Calculated properties

[r2SCAN+rVV10] a single Mo adatom on one layer of pseudomorphic Mo on Ta(110) (remark: the added element's arrangement is assumed): d(ad–Mo), shortest, most stable site = 2.32 angstrom, height above the topmost atom of the clean surface at the most stable adsorption site = 1.69 angstrom, Bader charge at the preferred adsorption site = -0.16 e, absolute Hirshfeld spin moment of the adatom at its most stable site = 0.00 μB